r2SCAN+rVV10 with HSE06 band edges predicts that a N-on-Se substitution (N_Se) in CsSnSe3 (cesium tin selenide) [P-1, #2] (Wyckoff 2i, x = 0.19, y = 0.62, z = 0.61, growth conditions giving the defect its lowest formation energy) has a formation energy in the +3 charge state with the Fermi level at the valence band maximum of 2.92 eV, a formation energy in the +2 charge state with the Fermi level at the valence band maximum of 2.57 eV, a formation energy in the 0 charge state with the Fermi level at the valence band maximum of 3.36 eV and a formation energy in the -1 charge state with the Fermi level at the valence band maximum of 4.87 eV.
r2SCAN+rVV10 predicts that PtSSe [C2/m, #12] has an energy per unit area required to peel a layer from the bulk of 19.4 meV/Å^2, a layer exfoliation energy (ΔE_exf) of 73 meV atom⁻¹ and an E_exf (lower-energy stacking) of 21.0 meV/Å^2.
r2SCAN with HSE06 band edges predicts that a vanadium-on-Ga substitution in CuAu-ordered Ga0.5Al0.5N has an unpaired electron number in the q = +2 state of 0.00, an unpaired electron number in the q = +1 state of 1 and an unpaired electron number in the q = 0 state of 2.
HSE06 predicts that the Au vacancy (V_Au) in Au2O7Se2 [Pba2, #32] (remark: further charges may be stable) has a (-1/+1) transition level above the valence band of 1.46 eV, a (-1/+1) transition level below the conduction band of 1.53 eV, a (-2/-1) double acceptor level above the valence band of 2.55 eV and a (-2/-1) double acceptor level below the conduction band of 0.45 eV.